Calculated properties

## bromine-terminated silicon (100) in the 2×1 reconstruction (one Br at each end of every dimer), one impact of a neutral 75 eV Ar atom, 0° incidence, targeted 0.1 Å from the center of the widest gap between the uppermost atoms, passing 1.90 Å from Si at −1.2 Å and 0.15 Å from Si at −2.5 Å relative to the top, 0 K slab
RPBE molecular dynamics results
remark: not checked against measurements; one trajectory, not a mean
Ar projectile depth at deepest penetration (from the topmost host atom, positive downward): 4.05 Å
greatest recoil energy of any of the slab's atoms: 61.02 eV

## O/W(110) with 14.2 O per nm² added to the bare surface, one impact of a neutral 15 eV Ar atom, impinging along the normal 0.1 Å from the top atom (O), path 0.11 Å from O raised 1.2 Å above the top and 1.60 Å from W at the top, 0 K substrate
r²SCAN molecular dynamics results
remark: one trajectory, not a mean
Ar projectile depth at deepest penetration (from the topmost host atom, positive downward): -2.13 Å
distance of closest approach between the projectile and any O atom: 1.69 Å
distance of closest approach between the projectile and any W atom: 2.72 Å
highest recoil energy among the slab's tungsten atoms: 1.90 eV
highest recoil energy among the slab's oxygen atoms: 4.51 eV